Computed values

1. cubic Cs2SiF6 (No. 225), Sb dopant on a Si site (SbSi), on 1 of 4 sublattice sites: GGA-PBEsol substitution energy 6.02 eV